Calculated properties

* clean Ru(0001) surface versus an a-SiO₂ surface with 4.1 OH groups per nm², initial uptake of RuO4 after the inhibitor C6H6 (100 Pa; a layer with a one-molecule gap in each cell wherever it stays), precursor pressure of 10 Pa: transition-state theory on r2SCAN+rVV10 (no better than guessing on published processes) (remark: this method missed its lab check on sticking probabilities; first steps on ideal surfaces, not a film's selectivity; one patch of a glass that a learned potential made; the limits are for a further step that takes 1 s or no time; the slab has a lower form; this approach missed its lab check on selectivity; uptake on Ru(0001) may be too high) lower limit of log10 of the uptake rate on Ru(0001) over that on SiO2 (150 °C) 11.3, lower limit of log10 of the uptake rate on Ru(0001) over that on SiO2 (250 °C) 10.0, upper limit of log10 of the uptake rate on Ru(0001) over that on SiO2 (150 °C) 23.4, upper limit of log10 of the uptake rate on Ru(0001) over that on SiO2 (250 °C) 22.0